First-principles data

At the PET-OMat-S (machine-learned potential) level, Ge3C (P-4m2, tetragonal) ([100], [001] shear strain component = +1.2%) shows an energy relative to the unstrained cell of 0.519 meV/atom and a shear stress of 0.834 GPa.